Simulation summary

Within r2SCAN on r2SCAN+rVV10 geometries, intact adsorbed GaMe3 on amorphous HfO2 surface at a coverage of 6.7 F atoms per nm² (θ = 0.84 nm⁻²) (remark: one small patch, and a learned potential made the glass; the surface is metastable, as it has a lower form) is found to have a ΔVL on adsorption with respect to the adsorbate-free substrate of -0.16 eV.